Task: estimate the r²SCAN result for CrPd8 (I4/mmm, No. 139).
Answer: shear modulus 46.0 GPa, Young's modulus 127 GPa, Poisson ratio 0.38, density 11.3 g/cm³, hydrostatic bulk modulus 178 GPa and universal anisotropy index 1.2

Q: What does r²SCAN give for LaYPd (P2_1/c, No. 14)?
A: The electrons per atom (filled shells, Pd 4d) is 9.2 and the band centre from the Fermi level (filled shells, Pd 4d) is -3.59 eV.